{"compound": "Ag on the Si site at the (112)[1-10] symmetric tilt grain boundary in C11b MoSi₂", "system": "in the boundary plane on an Si site, 1 solute per 0.82 nm²", "method": "r2SCAN", "remark": "not checked against measurements; the solute relaxes over 1 Å off that site", "segregation energy from a substitutional site in bulk MoSi2 (negative if bound) [eV]": -0.91}